Sr substituting for Ca in KCaCl3 (space group Cmcm) (1 in 6) was studied in r2SCAN, where its substitution energy E_sub equals -0.07 eV.
Within r2SCAN+SOC, an Ag substitutional on Mg in Mg1 Ni1 Sc2 (space group P4/mmm) (1 out of 8) is found to have a density of electronic states g(E) within roughly 0.4 eV on either side of the Fermi level of 0.715 states/eV per atom.